{"formula": "SnGe2SeTe2", "sg": "Cm", "case": "(010)-oriented surface, slab thickness = 4.2 Å", "xc": "DFT-HSE06", "ionization potential [eV]": 4.8}